PBE0-D3(BJ)/SMD//B3LYP-D4 gives the aqueous oxidation of the Si-C bond of Si(OSiH3)2(OH)-CH3 (a cluster model of a low-k organosilicate) by H2SO5 (3 further explicit waters, etchant at 1 mol/L, its parts already together, multistep oxidation) (remark: this method missed its lab check) a Gibbs energy change ΔG for forming the prereaction complex from the separated reactants at 25 °C of 16.6 kJ mol⁻¹, an activation free energy ΔG‡ from the isolated reactants to TS1 at 25 °C (H transfer with formation of the Si-O bond) of 80.2 kJ mol⁻¹, a ΔG(INT) vs. separated reactants (adduct, 25 °C) of 78.3 kJ mol⁻¹, a Gibbs energy of the second transition state relative to the separated reactants (C-O forms, Si-C breaks, O-O breaks and 2 H transfers, 25 °C) of 147.7 kJ/mol and a product-complex free energy at 25 °C, referenced to the free reactants of -318.3 kJ mol⁻¹.
r²SCAN-D4/SMD//B3LYP-D4 predicts that the aqueous cleavage of the Ti-N bond of Ti(OOH)(OH)2-NHTi(OH)3 (a cluster model of titanium nitride in peroxide) by OH⁻ (3 further explicit waters, etchant at 1 mol/L, hydrolysis) (remark: this method missed its lab check; includes the metal's uptake of water; the metal may hold too few waters; forms with a further bridge, which can be much lower, were left out) has a Gibbs energy change ΔG for forming the prereaction complex from the separated reactants at 25 °C of -41.3 kJ mol⁻¹.
ωB97M-V/C-PCM//B3LYP-D4 predicts that the aqueous cleavage of the Si-Si bond of SiH(OH)-Si on an edge of a ten-atom cage cut from silicon and capped with H, as on a (100) face (a cluster model of silicon) by water (helped by NH3) (3 further explicit waters, etchant at 1 mol/L, direct path with no adduct) (remark: this method missed its lab check) has a Gibbs energy change ΔG for forming the prereaction complex from the separated reactants at 25 °C of 24.2 kJ mol⁻¹, a G_TS1 − ΣG(isolated reactants) at 25 °C (forming Si–O and breaking Si–Si with H transfer) of 53.7 kJ mol⁻¹, a free energy at 25 °C of the bond-cleaved intermediate with a new group on the centre, relative to the isolated reactants of 19.4 kJ mol⁻¹, a Gibbs free energy of the second transition state (H transfer) relative to the separated reactants at 25 °C of 39.5 kJ mol⁻¹ and a product-complex free energy at 25 °C, referenced to the free reactants of -49.1 kJ mol⁻¹.
ωB97M-V/C-PCM//B3LYP-D4 predicts that the aqueous cleavage of the Si-H bond of Si-H at a corner of a ten-atom cage cut from silicon and capped with H, as on a (111) face (a cluster model of silicon) by water (helped by NH3) (3 further explicit waters, etchant at 1 mol/L, associative path) (remark: this method missed its lab check) has a Gibbs energy change ΔG for forming the prereaction complex from the separated reactants at 25 °C of 39.8 kJ mol⁻¹, an activation free energy ΔG‡ from the isolated reactants to TS1 at 25 °C (H transfer with formation of the Si-O bond) of 89.1 kJ mol⁻¹, a relative free energy ΔG of the adduct IM1 at 25 °C (separated reactants taken as zero) of 71.1 kJ mol⁻¹, a Gibbs energy at 25 °C of the second transition state, where the silicon–hydrogen bond breaks, referenced to infinitely separated reactants of 129.1 kJ mol⁻¹, a ΔG of the second intermediate vs. separated reactants (bond broken, new group bound to the center, 25 °C) of 105.6 kJ mol⁻¹ and a product-complex free energy at 25 °C, referenced to the free reactants of -14.4 kJ mol⁻¹.